| Compound | Symmetry | System | Theory | Remark | Result |
|---|---|---|---|---|---|
| Ba₇Sr₄Ca | P3̄m1, #164 | (101̄0) slab, t_film = 11.7 Å | PET-MAD-S 1.6 (machine-learned potential) | - | E_surf 0.4 J/m^2 |
| MgPtIn | F4̄3m, #216 | - | DFT-PBEsol | - | volume 21 Å3/atom |
| Mo₄As₃P | Pm, #6 | neutral P monovacancy (V_P), 32-atom supercell, referenced to the pure elements | hybrid DFT (HSE06) | doubtful: it includes the strain energy of another functional's geometry | E_form 4.0 eV |
| CsCl-type ScPt | - | (110) slab, t_film = 6.9 Å | hybrid DFT (HSE06) | doubtful: it includes the strain energy of another functional's geometry | E_surf 1.3 J/m^2 |